{"formula": "ZrSiO4", "sg": "I41/amd", "xc": "DFT-r2SCAN", "absolute ratio of negative- to positive-Grüneisen mode contributions to thermal expansion at 300 K, calculated with r²SCAN [%]": 15, "r2SCAN full-QHA average linear CTE at 300 K [ppm/°C]": 2.9, "measured": "linear thermal expansion coefficient 4 10⁻⁶/K (zircon, 293 to 1273 K)"}
{"formula": "W4ZrY7N16", "sg": "Pm", "xc": "DFT-r2SCAN", "absolute ratio of negative- to positive-Grüneisen mode contributions to thermal expansion at 300 K, calculated with r²SCAN [%]": 5, "r2SCAN full-QHA average linear CTE at 300 K [ppm/°C]": 6.0, "mean thermal pressure coefficient over 300–1000 K (r2SCAN) [MPa/K]": 2.79}
{"formula": "InBaO3", "sg": "Pm-3m", "xc": "DFT-r2SCAN", "absolute ratio of negative- to positive-Grüneisen mode contributions to thermal expansion at 300 K, calculated with r²SCAN [%]": 0.00, "r2SCAN full-QHA average linear CTE at 300 K [ppm/°C]": 19.6, "tensile modulus × squared mean CLTE (300 K, r2SCAN) [J/(m³ K²)]": 33.7}
{"formula": "L12 FeNi3", "sg": "Pm-3m", "xc": "DFT-r2SCAN", "absolute ratio of negative- to positive-Grüneisen mode contributions to thermal expansion at 300 K, calculated with r²SCAN [%]": 0.00, "r2SCAN full-QHA average linear CTE at 300 K [ppm/°C]": 10.9, "tensile modulus × squared mean CLTE (300 K, r2SCAN) [J/(m³ K²)]": 28.6}
{"formula": "Al2C3N6", "sg": "R-3c", "xc": "DFT-r2SCAN", "absolute ratio of negative- to positive-Grüneisen mode contributions to thermal expansion at 300 K, calculated with r²SCAN [%]": 15, "r2SCAN full-QHA average linear CTE at 300 K [ppm/°C]": 5.6}
{"formula": "normal spinel Ga2MgO4", "xc": "DFT-r2SCAN", "absolute ratio of negative- to positive-Grüneisen mode contributions to thermal expansion at 300 K, calculated with r²SCAN [%]": 0.00, "r2SCAN full-QHA average linear CTE at 300 K [ppm/°C]": 6.8, "measured": "linear thermal expansion coefficient 6 10⁻⁶/K (spinel, single crystal, 298 K, dilatometry)"}
{"formula": "Pd3YSe4", "sg": "Pm-3n", "xc": "DFT-r2SCAN", "absolute ratio of negative- to positive-Grüneisen mode contributions to thermal expansion at 300 K, calculated with r²SCAN [%]": 15, "r2SCAN full-QHA average linear CTE at 300 K [ppm/°C]": 8.8, "estimated high-temperature thermal pressure coefficient (r2SCAN) [MPa/K]": 2.43}
{"formula": "Hf2Rh5PtB", "sg": "Cm", "xc": "DFT-r2SCAN", "absolute ratio of negative- to positive-Grüneisen mode contributions to thermal expansion at 300 K, calculated with r²SCAN [%]": 0.00, "r2SCAN full-QHA average linear CTE at 300 K [ppm/°C]": 8.7, "absolute difference between the r2SCAN mean linear thermal expansion coefficient from 300 to 1000 K and 8 × 10⁻⁶/K [ppm/°C]": 0.8}